[HSE06 on r2SCAN geometries] low-density a-InGaZnO₄ model with ρ = 5.24 g·cm⁻³, In atom (bonded to 5 O; 3.47 Å from the defect) at an O vacancy holding two H (charge 0; as two H on metals; the missing O was bonded to 2 In and 1 Ga; nearest metals Ga at 1.8 Å, In at 2.3 Å, In at 2.4 Å, Ga at 3.2 Å and Ga at 3.4 Å) (remark: such values missed their lab check, which had only other elements; a learned potential made the glass): nuclear quadrupole interaction constant C_Q(¹¹⁵In) = 196 MHz